Simulation summary

When Ag_Pd substitutional defect in amorphous Pd80Si20 (averaged over sites) is calculated with PBEsol on r²SCAN geometries (remark: the same calculation in r2SCAN missed its lab check; a learned potential made the glass; some hops differ from the host atom's; only 2 sites gave a value; sites were chosen for an easy hop of the host's atom), the activation energy of the vacancy hop relative to that of Pd itself (difference in barriers minus vacancy binding) is -0.08 eV. We ran DFT (r2SCAN) on Ti_Pd substitutional defect in amorphous Pd80Si20 (averaged over sites) (remark: this method missed its lab check; a learned potential made the glass; sites were chosen for an easy hop of the host's atom) and found that its activation energy of the vacancy hop relative to that of Pd itself (difference in barriers minus vacancy binding) is 0.15 eV.